r²SCAN gives monoclinic GeSnO4 in #9 a ⟨d⟩ from the Sn site to its 4 NNs of 1.941 Å.